hexagonal close-packed elemental ruthenium, migration of the $\mathrm{Pt_{Ru}}$–$\mathrm{v_{Ru}}$ pair, path: the lowest for long-range travel within one plane | r2SCAN meta-GGA | activation energy for migration 2.48 eV
dinickel silicide (Ni$_2$Si) (Pnma, no. 62), Ni on Si's site paired with one Si vacancy | RPBE (remark: the same calculation in r2SCAN missed its lab check on diffusion in compounds) | activation energy for migration along [010] 1.01 eV | Q$_b$ (formation plus migration), stoichiometric composition at 300 °C 2.70 eV | diffusion barrier along [010] with the lowest metastable state along the pathway as the energy zero 0.97 eV
diffusion of the interstitial O in bulk CsCl-type RhAl | RPBE (remark: not checked against measurements) | diffusion barrier 0.38 eV
titanium carbosilicide (Ti$_3$SiC$_2$) (P6$_3$/mmc, no. 194), vacancy-mediated tungsten diffusion, substitutional on the Si site, paired with V_Si | PBEsol on r2SCAN geometries (remark: not checked against measurements; activation energies built on it missed their lab check) | E$_m$ in the (001) plane 0.99 eV | highest transition-state energy among the impurity hops, referenced to the ground-state impurity–vacancy complex 0.99 eV
dititanium nitride (Ti$_2$N) (P4$_2$/mnm, no. 136), vacancy-mediated silicon diffusion, substitutional on the Ti site, paired with V_Ti | HSE06 on r2SCAN geometries (remark: not checked against measurements; a hybrid on so coarse a k-mesh is unreliable in a metal; activation energies built on it missed their lab check) | E$_m$ (3D) 2.32 eV
wurtzite AlN (P63mc), Ca migration by the vacancy mechanism, path: the lowest for long-range travel within one plane, on Al's site, paired with a vacancy of Al, charge -4 | HSE06 hybrid DFT (remark: the pair may not be bound; not checked against measurements) | activation energy for migration 2.67 eV | activation volume for migration (positive when the barrier increases with pressure) -1.4 Å³ | ∂E$_m$/∂ε$_{biax}$ in the (001) plane, tensile strain positive 75 meV/% | minimum strain derivative of the migration barrier over orientations, uniaxial stress along [100] (tensile strain positive) -63 meV/% | maximum strain derivative of the migration barrier over orientations, uniaxial stress along [100] (tensile strain positive) 138 meV/%
AlTi$_2$N (P6$_3$/mmc, no. 194), aluminum vacancy diffusion, matrix self-diffusion | RPBE on r2SCAN geometries (remark: not checked against measurements; activation energies built on it missed their lab check) | E$_m$ in the (001) plane 0.70 eV
titanium(III) nitride (TiN) (Fm$\bar{3}$m, no. 225), ruthenium hopping between interstitial positions | optB86b-vdW on r2SCAN geometries (remark: not checked against measurements) | E$_m$ (3D) 0.67 eV | highest saddle-point energy along the Ru diffusion path relative to bulk Ru 10.13 eV
cubic diamond (carbon), tungsten hopping between interstitial positions, path: the lowest for long-range travel, charge 0 | r2SCAN meta-GGA | activation energy for migration 3.97 eV
tantalum(IV) carbide (TaC) (Fm$\bar{3}$m, no. 225), vacancy-mediated germanium diffusion, substitutional on the C site, paired with V_C | optB86b-vdW on r2SCAN geometries (remark: not checked against measurements; activation energies built on it missed their lab check) | E$_m$ (3D) 3.66 eV | highest transition-state energy among the impurity hops, referenced to the ground-state impurity–vacancy complex 3.66 eV
fluorite-type cobalt disilicide (Fm$\bar{3}$m, no. 225), helium hopping between interstitial positions, path: the lowest for long-range travel | r2SCAN meta-GGA (remark: not checked against measurements) | activation energy for migration 3.20 eV | activation volume for migration (positive when the barrier increases with pressure) 7.2 Å³ | rate of change of the diffusion barrier with equibiaxial tensile strain in the (001) plane, lowest value over orientations -82 meV/% | highest slope of migration energy vs. tensile biaxial strain in the (001) plane among hop orientations -65 meV/% | minimum strain derivative of the migration barrier over orientations, uniaxial stress along [100] (tensile strain positive) -26 meV/% | maximum strain derivative of the migration barrier over orientations, uniaxial stress along [100] (tensile strain positive) -15 meV/%
TaN (P-6m2), Si migration by the vacancy mechanism, on Ta's site, paired with a vacancy of Ta | RPBE on r2SCAN geometries (remark: not checked against measurements; a structure wasn't relaxed in its final electronic state; activation energies built on it missed their lab check) | E$_m$ in the (001) plane 3.40 eV | E$_m$ (3D), upper bound 4.31 eV | highest transition-state energy among the impurity hops, referenced to the ground-state impurity–vacancy complex 3.40 eV
zinc-blende GaP (F-43m), O migration by the interstitial mechanism, path: the lowest for long-range travel, charge 0 | HSE06 hybrid DFT (remark: not checked against measurements) | activation energy for migration 2.51 eV | activation volume for migration (positive when the barrier increases with pressure) -1.0 Å³ | rate of change of the diffusion barrier with equibiaxial tensile strain in the (001) plane, lowest value over orientations -15 meV/% | highest slope of migration energy vs. tensile biaxial strain in the (001) plane among hop orientations 50 meV/% | minimum strain derivative of the migration barrier over orientations, uniaxial stress along [110] (tensile strain positive) -8 meV/% | maximum strain derivative of the migration barrier over orientations, uniaxial stress along [110] (tensile strain positive) 42 meV/%
diffusion of the interstitial C along the Σ5 (210)[001] symmetric tilt grain boundary in CsCl-type NiAl | RPBE (remark: not checked against measurements) | barrier height for diffusive migration along [001] 0.95 eV | barrier height for diffusive migration along [1$\bar{2}$0] 0.95 eV | minimum migration barrier over directions, relative to the bulk value 0.54 eV | migration barrier in the easiest direction minus the bulk's, plus the segregation energy -1.03 eV
diamond-cubic germanium (Fd$\bar{3}$m, no. 227), vanadium hopping between interstitial positions, path: the lowest for long-range travel, charge +2 | HSE06 hybrid DFT | activation energy for migration 1.03 eV
adsorbed silicon atom on the Si-terminated surface of (021)-oriented C49 ZrSi$_2$, non-reconstructed surface | r2SCAN meta-GGA (remark: this method missed its lab check on pure metals' adatoms; another, rearranged cut of this plane is lower; this ideal face wouldn't be stable in equilibrium) | E$_{m∥}$, migration barrier in the [100] direction 0.24 eV | ΔE$_{mig}$ (∥ [100], relative to lowest metastable state on path) 0.12 eV